Computed values

## triclinic As1 Cd1 Ge1 P1 Sn1 (#1)
r2SCAN results
electronic density of states near the Fermi level (within about 0.2 eV): 0.048 states/eV per atom
isotropic shear modulus μ (Hill approximation): 30.51 GPa
polycrystalline Young's modulus (Hill): 77.89 GPa
ν (Hill average): 0.276
polycrystalline P-wave velocity: 4.186 km s⁻¹
S-wave velocity of the polycrystalline material: 2.327 km s⁻¹

## rhombohedral Ag2 Co2 Cu3 (#160), at a pressure of 6 GPa
TM results
electronic density of states near the Fermi level (within about 0.2 eV): 0.537 states/eV per atom
spin polarization near the Fermi level: -45.17 %
largest single-site spin moment (m_max): 1.761 Bohr magnetons

## tetragonal Al8 Cu1 (#139)
HSE12s results
electronic density of states near the Fermi level (within about 0.2 eV): 0.287 states/eV per atom
isotropic shear modulus μ (Hill approximation): 46.29 GPa
polycrystalline Young's modulus (Hill): 118.2 GPa
single-crystal elastic constant C11: 154.8 GPa
single-crystal elastic constant C12: 57.69 GPa
single-crystal elastic constant C13: 54.31 GPa

## monoclinic Al3 Co1 Cu2 Li1 Sc1 Ta1 (#6)
PBEsol results
electronic density of states near the Fermi level (within about 0.2 eV): 0.709 states/eV per atom

## tetragonal Au5 Ru4 (#139)
GAM results
electronic density of states near the Fermi level (within about 0.2 eV): 1.178 states/eV per atom

## In2AgSb (Amm2)
HSE06 results
remark: doubtful
electronic density of states near the Fermi level (within about 0.2 eV): 0.200 states/eV per atom

## tetragonal Al2 Fe1 Mg1 Rh4 (#123)
LDA results
electronic density of states near the Fermi level (within about 0.2 eV): 0.239 states/eV per atom
spin polarization near the Fermi level: 5.81 %
largest single-site spin moment (m_max): 3.090 Bohr magnetons

## CsCl-type RhIn, +1.5% [111] uniaxial strain, lateral dimensions fixed
r2SCAN+rVV10 results
electronic density of states near the Fermi level (within about 0.2 eV): 0.589 states/eV per atom
mean Fermi speed: 3.876 10⁵ m/s
E_strain: 3.092 meV/atom
uniaxial stress (tension positive): 3.991 GPa

## rhombohedral Co1 Pd2 Pt1 Te6 (#148)
AM05 results
electronic density of states near the Fermi level (within about 0.2 eV): 0.479 states/eV per atom

## monoclinic Cl6 Ga1 Ta2 (#12), -1.5% (001) biaxial strain
LDA results
electronic density of states near the Fermi level (within about 0.2 eV): 0.181 states/eV per atom

## orthorhombic Au5 Nb1 (#65), +2% biaxial strain parallel to (001), zero out-of-plane strain
r2SCAN+SOC results
electronic density of states near the Fermi level (within about 0.2 eV): 0.793 states/eV per atom
E_strain: 13.74 meV/atom
average in-plane stress (tensile positive): 5.966 GPa

## orthorhombic Co3 Mn3 Ni2 (#71)
HSE12s results
electronic density of states near the Fermi level (within about 0.2 eV): 0.552 states/eV per atom
spin polarization near the Fermi level: -64.81 %
largest single-site spin moment (m_max): 3.814 Bohr magnetons